At the PBEsol level, Ac4CuAg3O4SeS3 [Cm] shows a hole effective mass mh* harmonically averaged over directions of 0.505 m0 and a ΔH_mix relative to Ac4Cu4O4SeS3 (I4mm) and Ac4Ag4O4SeS3 (I4mm) of 10.34 meV atom⁻¹. At the PBEsol level, bromine at the oxygen position (Br_O) in Sc9In3O2 (scandium indium oxide) [P-3m1, trigonal] (site fraction 1/4) shows a substitution energy of 5.8 eV. At the r2SCAN+rVV10 level, the Ag-Cu-Al compound AgCuAl6 [Fm-3m, cubic] (remark: doubtful) shows a density of states within about 0.4 eV of the Fermi energy of 0.371 states/eV per atom. According to r2SCAN+rVV10, a (001) slab of namansilite (NaMnSi2O6) (slab thickness = 10.4 Å) has a magnetic moment of 0.4 μB/atom. At the PBEsol level, the (001) surface of Mg5Pt6Al [Immm] (18.7 Å film) shows an electron work function of 4.2 eV. According to PBEsol+DMFT, Ag2ZnCoTeO6 [C2, monoclinic] has a maximum dynamically screened moment of a d shell in the paramagnetic state of 2.873 Bohr magnetons and a largest unscreened (instantaneous) d-shell local moment of 2.897 Bohr magnetons. According to r2SCAN, a neutral arsenic-on-zirconium antisite (As_Zr) (15-fold site) in HfZr2Pd4As4 (hafnium zirconium palladium arsenide) [P1, triclinic] (33 atoms per supercell, pure elements as reference) has an E_form of 3.6 eV. According to PBEsol+DMFT, CrB-type MnB (100) (slab thickness = 7.3 Å) has a maximum dynamically screened moment of a d shell in the paramagnetic state of 3.443 Bohr magnetons and a largest unscreened (instantaneous) d-shell local moment of 3.625 Bohr magnetons. At the HSE06 level, a (100) slab of RbCuO2 (rubidium copper oxide) [C2/c, monoclinic] (slab thickness = 6.4 Å) shows a calculated bandgap of 3.0 eV. At the r2SCAN level, Be8Se7O [P3m1, trigonal] shows a photon energy at which the absorption coefficient reaches 10 μm⁻¹ of 4.798 eV, a spectral reflectance at 589 nm of 18.41 %, a 589 nm refractive index of 2.503, a k at 589 nm of 0.000, a 193 nm refractive index of 3.655 and a k at 193 nm of 1.996. According to r2SCAN+SOC, a (100) slab of LaAuAgGe2 (lanthanum gold silver germanide) [I-4m2, tetragonal] (slab thickness = 6.5 Å) (remark: doubtful: it includes the strain energy of another functional's geometry) has a specific surface energy of 1.2 J m⁻². According to r2SCAN, Mg3Nb6O11 (magnesium niobium oxide) [P-3m1, trigonal] has an a-axis lattice constant of 6.049 angstrom and a c-axis lattice parameter of 7.466 angstrom. Measurements on it find a = 6.042, c = 7.466 Å (single crystal, single-crystal X-ray diffraction). At the r2SCAN level, a (110) slab of Fe-Co compound Fe4Co5 [I4/mmm, tetragonal] (slab thickness = 11.9 Å) shows a mean NN distance of 2.418 angstrom, a separation of the film's two opposite outermost atomic planes of 10.04 angstrom and a closest atom–atom distance of 2.385 angstrom. At the PBEsol level, osmium at the iron position (Os_Fe) (next to 3 Co, 7 Fe and 4 Ga) in Fe-Co-Ga compound Fe4CoGa2 [R-3m, rhombohedral] (site fraction 1/16) shows a substitution energy of 0.5 eV. According to vdW-DF2, neutral oxygen in an interstitial position (O_i) in La-Pd compound La3Pd4 [R-3, rhombohedral] (28-atom simulation cell, Pd-rich chemical potentials) (remark: doubtful: it includes the strain energy of another functional's geometry) has an E_form of -3.7 eV. According to HSE06, titanium at the scandium position (Ti_Sc) (next to 2 As and 3 S) in Sc8As4S3 [C2/m, monoclinic] (site fraction 1/16) has a density of states within about 0.4 eV of the Fermi energy of 0.335 states/eV per atom.